Computed values

DFT-r2SCAN gives Mg2CuIn (space group P4/mmm) (spin-orbit: if heavy) a resistivity at 300 K of a square wire 8 nm wide in r2SCAN, with any correction for spin-orbit coupling of 12.2 μΩ cm. DFT-r2SCAN gives NbGa2Al (space group I4/mmm) a resistivity at 300 K of a square wire 8 nm wide in r2SCAN, with any correction for spin-orbit coupling of 34.3 μΩ cm, a Drude lifetime of the electrons at 300 K in r2SCAN, with any correction for spin-orbit coupling of 43.7 fs, a phonon-limited resistivity at 77 K by Ziman's formula in r2SCAN, with any correction for spin-orbit coupling of 3.50 μΩ cm, a plasma energy in r2SCAN, with any correction for spin-orbit coupling of 1.90 eV, a rise of the phonon-limited resistivity with temperature at 300 K in r2SCAN, with any correction for spin-orbit coupling of 0.385 % per K and a ratio of the highest to the lowest resistivity by direction in r2SCAN, with any correction for spin-orbit coupling of 4.12. DFT-r2SCAN gives Mg2NiCuGeP (space group Pmm2) (spin-orbit: if heavy) a resistivity at 300 K of a square wire 8 nm wide in r2SCAN, with any correction for spin-orbit coupling of 28.6 μΩ cm. DFT-r2SCAN predicts that Ru4AlGe3 (space group P4/mmm) has a resistivity at 300 K of a square wire 8 nm wide in r2SCAN, with any correction for spin-orbit coupling of 17.9 μΩ cm, a Drude lifetime of the electrons at 300 K in r2SCAN, with any correction for spin-orbit coupling of 16.5 fs, a phonon-limited resistivity at 77 K by Ziman's formula in r2SCAN, with any correction for spin-orbit coupling of 1.41 μΩ cm, a plasma energy in r2SCAN, with any correction for spin-orbit coupling of 6.17 eV, a rise of the phonon-limited resistivity with temperature at 300 K in r2SCAN, with any correction for spin-orbit coupling of 0.356 % per K and a ratio of the highest to the lowest resistivity by direction in r2SCAN, with any correction for spin-orbit coupling of 1.24. DFT-r2SCAN predicts that Cu3Si2 (space group R-3m) has a resistivity at 300 K of a square wire 8 nm wide in r2SCAN, with any correction for spin-orbit coupling of 17.3 μΩ cm, a Drude lifetime of the electrons at 300 K in r2SCAN, with any correction for spin-orbit coupling of 9.6 fs, a phonon-limited resistivity at 77 K by Ziman's formula in r2SCAN, with any correction for spin-orbit coupling of 1.44 μΩ cm, a plasma energy in r2SCAN, with any correction for spin-orbit coupling of 7.05 eV, a rise of the phonon-limited resistivity with temperature at 300 K in r2SCAN, with any correction for spin-orbit coupling of 0.375 % per K and a ratio of the highest to the lowest resistivity by direction in r2SCAN, with any correction for spin-orbit coupling of 1.88. DFT-r2SCAN predicts that Sc4GaS3 (space group I4/mmm) has a resistivity at 300 K of a square wire 8 nm wide in r2SCAN, with any correction for spin-orbit coupling of 50.4 μΩ cm, a Drude lifetime of the electrons at 300 K in r2SCAN, with any correction for spin-orbit coupling of 18.1 fs, a phonon-limited resistivity at 77 K by Ziman's formula in r2SCAN, with any correction for spin-orbit coupling of 2.32 μΩ cm, a plasma energy in r2SCAN of 3.39 eV, a rise of the phonon-limited resistivity with temperature at 300 K in r2SCAN, with any correction for spin-orbit coupling of 0.391 % per K and a ratio of the highest to the lowest resistivity by direction in r2SCAN, with any correction for spin-orbit coupling of 1.03. DFT-r2SCAN gives ScSiSe (space group P4/nmm) (spin-orbit: if heavy) a resistivity at 300 K of a square wire 8 nm wide in r2SCAN, with any correction for spin-orbit coupling of 33.7 μΩ cm. DFT-r2SCAN gives Y4Rh3 (space group R-3m) (spin-orbit: if heavy) a resistivity at 300 K of a square wire 8 nm wide in r2SCAN, with any correction for spin-orbit coupling of 47.6 μΩ cm. DFT-r2SCAN predicts that Ca2Y3N4 (space group R-3m) (spin-orbit: if heavy) has a resistivity at 300 K of a square wire 8 nm wide in r2SCAN, with any correction for spin-orbit coupling of 39.9 μΩ cm. DFT-r2SCAN predicts that LaZnAl3 (space group I4mm) (spin-orbit: if heavy) has a resistivity at 300 K of a square wire 8 nm wide in r2SCAN, with any correction for spin-orbit coupling of 53.2 μΩ cm. DFT-r2SCAN predicts that Y2CoAl8 (space group P4/mmm) (spin-orbit: if heavy) has a resistivity at 300 K of a square wire 8 nm wide in r2SCAN, with any correction for spin-orbit coupling of 21.9 μΩ cm. DFT-r2SCAN gives Ni3PdAs4 (space group P-3m1) (spin-orbit: if heavy) a resistivity at 300 K of a square wire 8 nm wide in r2SCAN, with any correction for spin-orbit coupling of 34.3 μΩ cm.